DFT results

[r2SCAN] a-InGaZnO4 at a low density of 5.24 g/cm³, Zn atom (bonded to 4 O; 2.53 Å from the defect) at interstitial H (charge +1; as a hydroxyl; nearest metals Ga at 2.4 Å, Zn at 2.5 Å, Ga at 2.7 Å, Ga at 3.4 Å and Zn at 3.5 Å) (remark: such values missed their lab check; a learned potential made the glass; the sign means little, as η is near 1): zinc-67 quadrupolar coupling C_Q = -17.1 MHz, ηQ = 0.98